Computed values

r2SCAN run on Sr4Ga(CN2)N3 (P21/c), (001) surface, ending in half a plane of Sr over half a plane of Sr, N, 2 N, Sr, SrGaCN, N, N, SrGaCN, Sr, 2 N, N and 2 Sr, from the bulk band edges finished: E_vac − E_VBM = 2.17 eV
HSE06 run on C14H12N4PbS2 (Pc), (100) slab, top layer S (out of HS), then a half-occupied layer of C, N and Pb, from the bulk band edges finished: E_vac − E_VBM = 7.07 eV
r2SCAN run on LaAgTiO4 (P4/nmm), (101) slab, top layer O, then La, from the bulk band edges finished: E_vac − E_VBM = 5.52 eV
r²SCAN+rVV10 run on HfS3 (Cmcm), (130) slab, top layer S, then S and HfS, from the bulk band edges finished: E_vac − E_VBM = 5.89 eV